When LaScHfPt<sub>2</sub> (space group No. 22) is calculated with optB88-vdW, the volume is 23.1 Å³/atom. When Cs<sub>2</sub>TeCl<sub>4</sub>Br<sub>2</sub> (space group No. 139) is calculated with r²SCAN+SOC, the volume is 34.5 Å³/atom. When Ta3W2Mo (space group P3m1) is calculated with PET-OMat-S (machine-learned potential) (remark: without LO-TO splitting), the top optical phonon is 220 cm-1. When AcBr<sub>2</sub>I (space group No. 63) is calculated with HSE06, the calculated smallest direct gap is 3.917 eV and the hole mass (harmonic mean over directions) is 0.816 m_e. When Cr<sub>2</sub>GaN(11-20) (space group No. 160) (4.2 Å film) is calculated with PBEsol+DMFT, the largest lasting moment of a d shell in the paramagnet is 2.253 μB and the largest instantaneous moment of a d shell is 2.861 μB. We ran PBEsol on the point defect Sn<sub>Al</sub> in RhCuAl<sub>2</sub> (space group No. 225) (1 in 16) and found that its substitution energy is 1.44 eV. We ran PET-MAD-S 1.6 (machine-learned potential) on the neutral point defect V<sub>Ba</sub> (4-fold site) in Ba<sub>8</sub>Pt<sub>5</sub> (space group No. 38) (26-atom cell, Pt-rich) and found that its defect formation energy is 0.46 eV. When the point defect Al<sub>Zn</sub> (next to 4 Au and 4 Zn) in ZrAuZn<sub>2</sub> (space group No. 216) (1 in 16) is calculated with HSE06, the density of states within about 0.4 eV of the Fermi level is 0.299 states/eV per atom.